Computed values

[MACE-MPA-0 (machine-learned potential)] Zr3RuW2Si3 (Amm2): VRH shear modulus G = 95.78 GPa, VRH-averaged elastic modulus E = 245.7 GPa, maximum phonon frequency at Γ (simulation cell) = 397.0 cm^-1
[MACE-MPA-0 (machine-learned potential)] Cd3InGaSnO8 (Cm): VRH shear modulus G = 33.86 GPa, VRH-averaged elastic modulus E = 93.21 GPa, maximum phonon frequency at Γ (simulation cell) = 593.0 cm^-1, ΔH_mix relative to Cd3Ga2SnO8 (Cm) and Cd3In2SnO8 (Cm) = -13.99 meV atom⁻¹, Poisson's ratio (Hill) = 0.377, longitudinal sound speed in the polycrystalline material = 5.139 km/s
[MACE-MPA-0 (machine-learned potential)] HfGeO4 (Fmmm, no. 69): VRH shear modulus G = 11.39 GPa, VRH-averaged elastic modulus E = 32.58 GPa, maximum phonon frequency at Γ (simulation cell) = 928.8 cm^-1, Poisson's ratio (Hill) = 0.429, longitudinal sound speed in the polycrystalline material = 5.295 km/s, polycrystalline transverse sound velocity = 1.861 km/s
[MACE-MPA-0 (machine-learned potential)] MgCdZn2O4 (P3m1, no. 156): VRH shear modulus G = 32.36 GPa, VRH-averaged elastic modulus E = 88.44 GPa, single-crystal elastic constant C11 = 152.7 GPa, single-crystal elastic constant C12 = 85.28 GPa, single-crystal elastic constant C13 = 84.35 GPa, single-crystal elastic constant C33 = 182.2 GPa
[PET-OMAD-S (machine-learned potential)] Ta2NbC3 (P-3m1): VRH shear modulus G = 148.2 GPa, VRH-averaged elastic modulus E = 380.7 GPa, single-crystal elastic constant C11 = 484.9 GPa, single-crystal elastic constant C12 = 178.4 GPa, single-crystal elastic constant C13 = 224.5 GPa, single-crystal elastic constant C33 = 431.7 GPa
[PBE+D3(BJ)] CuGaI4 (C2/m, no. 12) (remark: doubtful): VRH shear modulus G = 11.01 GPa, VRH-averaged elastic modulus E = 28.22 GPa, Poisson's ratio (Hill) = 0.281
[PET-OMat-S (machine-learned potential)] Co3Al4 (Cm): VRH shear modulus G = 65.82 GPa, VRH-averaged elastic modulus E = 166.4 GPa, Poisson's ratio (Hill) = 0.264, longitudinal sound speed in the polycrystalline material = 6.295 km/s, polycrystalline transverse sound velocity = 3.566 km/s, elastic Debye temperature θ_D = 501.4 K
[PET-MAD-S 1.6 (machine-learned potential)] ordered TiGa0.5Al0.5 (Pmmm, no. 47): VRH shear modulus G = 68.18 GPa, VRH-averaged elastic modulus E = 169.9 GPa, Poisson's ratio (Hill) = 0.246, longitudinal sound speed in the polycrystalline material = 6.316 km/s, polycrystalline transverse sound velocity = 3.667 km/s, elastic Debye temperature θ_D = 483.2 K
[PET-OMat-S (machine-learned potential)] In5AlGa2Te8 (C2, no. 5): VRH shear modulus G = 12.23 GPa, VRH-averaged elastic modulus E = 30.16 GPa, maximum phonon frequency at Γ (simulation cell) = 200.1 cm^-1, Poisson's ratio (Hill) = 0.233, longitudinal sound speed in the polycrystalline material = 2.482 km/s, polycrystalline transverse sound velocity = 1.464 km/s
[MACE-MPA-0 (machine-learned potential)] TiMoN (I-4m2, no. 119): VRH shear modulus G = 82.47 GPa, VRH-averaged elastic modulus E = 217.6 GPa, single-crystal elastic constant C11 = 439.4 GPa, single-crystal elastic constant C12 = 173.5 GPa, single-crystal elastic constant C13 = 163.4 GPa, single-crystal elastic constant C33 = 173.7 GPa
[PET-OMat-S (machine-learned potential)] L10 NiPd: VRH shear modulus G = 65.63 GPa, VRH-averaged elastic modulus E = 175.0 GPa, Poisson's ratio (Hill) = 0.334, longitudinal sound speed in the polycrystalline material = 5.024 km/s, polycrystalline transverse sound velocity = 2.511 km/s, elastic Debye temperature θ_D = 355.1 K
[PET-OMat-S (machine-learned potential)] TaW2N3 (P-6m2, no. 187): VRH shear modulus G = 147.7 GPa, VRH-averaged elastic modulus E = 387.3 GPa, single-crystal elastic constant C11 = 585.5 GPa, single-crystal elastic constant C12 = 189.5 GPa, single-crystal elastic constant C13 = 240.7 GPa, single-crystal elastic constant C33 = 562.3 GPa
[MACE-MPA-0 (machine-learned potential)] ordered Si0.5Ge2.5N4 (Cc, no. 9): VRH shear modulus G = 85.70 GPa, VRH-averaged elastic modulus E = 218.6 GPa
[DFT (PBE)] Pb2HfZrO6 (R3m, no. 160): VRH shear modulus G = 56.53 GPa, VRH-averaged elastic modulus E = 147.2 GPa, single-crystal elastic constant C11 = 228.6 GPa, single-crystal elastic constant C12 = 95.36 GPa, single-crystal elastic constant C13 = 74.58 GPa, single-crystal elastic constant C33 = 182.0 GPa
[PET-OMat-S+D3(BJ) (machine-learned potential)] Ga8Te4SeS3 (P3m1, no. 156): VRH shear modulus G = 17.36 GPa, VRH-averaged elastic modulus E = 43.57 GPa, maximum phonon frequency at Γ (simulation cell) = 306.3 cm^-1
[DFT (PBEsol)] Sc2GeSiO7 (Cm): VRH shear modulus G = 58.56 GPa, VRH-averaged elastic modulus E = 155.2 GPa, Poisson's ratio (Hill) = 0.325, longitudinal sound speed in the polycrystalline material = 7.668 km/s, polycrystalline transverse sound velocity = 3.906 km/s, elastic Debye temperature θ_D = 570.7 K
[MACE-MPA-0 (machine-learned potential)] HfVO4 (Pmc21, no. 26): VRH shear modulus G = 23.21 GPa, VRH-averaged elastic modulus E = 65.12 GPa, maximum phonon frequency at Γ (simulation cell) = 828.2 cm^-1, Poisson's ratio (Hill) = 0.403, longitudinal sound speed in the polycrystalline material = 5.765 km/s, polycrystalline transverse sound velocity = 2.323 km/s
[DFT (PBE)] Si4GeC3 (P-43m): VRH shear modulus G = 109.5 GPa, VRH-averaged elastic modulus E = 265.1 GPa, ΔH_mix relative to SiGe (F-43m) and SiC (F-43m) = 403.1 meV atom⁻¹, Poisson's ratio (Hill) = 0.211, Vickers hardness (empirical model) = 16.53 GPa, longitudinal sound speed in the polycrystalline material = 9.150 km/s
[MACE-MPA-0 (machine-learned potential)] Al4P3As (R3m): VRH shear modulus G = 41.95 GPa, VRH-averaged elastic modulus E = 109.5 GPa, single-crystal elastic constant C11 = 159.7 GPa, single-crystal elastic constant C12 = 65.30 GPa, single-crystal elastic constant C13 = 55.06 GPa, single-crystal elastic constant C33 = 172.3 GPa
[MACE-MPA-0 (machine-learned potential)] LaYTa2O8 (P2, no. 3): VRH shear modulus G = 57.47 GPa, VRH-averaged elastic modulus E = 149.9 GPa, maximum phonon frequency at Γ (simulation cell) = 762.5 cm^-1, ΔH_mix relative to YTaO4 (P2/c) and LaTaO4 (P2/c) = 10.05 meV atom⁻¹
[MACE-MPA-0 (machine-learned potential)] PdNiGe2 (Pmn21): VRH shear modulus G = 44.25 GPa, VRH-averaged elastic modulus E = 118.1 GPa
[MACE-MPA-0 (machine-learned potential)] In2Ga3AlAsP5 (Cm, no. 8): VRH shear modulus G = 35.74 GPa, VRH-averaged elastic modulus E = 92.46 GPa, maximum phonon frequency at Γ (simulation cell) = 408.4 cm^-1, ΔH_mix relative to In2Ga3AlP6 (Cm) and In2Ga3AlAs6 (Cm) = 6.016 meV atom⁻¹, Poisson's ratio (Hill) = 0.293, Vickers hardness (empirical model) = 5.397 GPa
[PET-MAD-S 1.6 (machine-learned potential)] Ta2W2CN3 (Fmm2, no. 42): VRH shear modulus G = 180.2 GPa, VRH-averaged elastic modulus E = 446.0 GPa, maximum phonon frequency at Γ (simulation cell) = 621.9 cm^-1, ΔH_mix relative to TaWN2 (Pmm2) and TaWC2 (Pmm2) = -100.3 meV atom⁻¹, Poisson's ratio (Hill) = 0.237, longitudinal sound speed in the polycrystalline material = 5.834 km/s
[PET-OMAD-S (machine-learned potential)] PtCuSn2 (P-3m1): VRH shear modulus G = 36.71 GPa, VRH-averaged elastic modulus E = 98.49 GPa, single-crystal elastic constant C11 = 138.2 GPa, single-crystal elastic constant C12 = 90.73 GPa, single-crystal elastic constant C13 = 72.29 GPa, single-crystal elastic constant C33 = 188.1 GPa